α-cristobalite SiO2(101) surface with 4.9 single silanol groups per nm², C atom (in C7H12HfNO; bonded to H, 2 C and Hf; one of 5 alike) of the adsorbed product of the step O-Hf(C5H5)(NMe2)2* + H2O → O-Hf(C5H5)(NMe2)(OH)* + HNMe2 (earlier: HfCp(NMe2)3 binds at O-H and loses NMe2 as HNMe2), surface coverage 0.61 nm⁻² by HSE06 ΔSCF on r²SCAN+rVV10 geometries (remark: its lab check passed, but had no case like this; the product may have lower forms) -> EB(C 1s) (adsorbate-free surface E_vac = 0, calibrated to one experimental line) 290.39 eV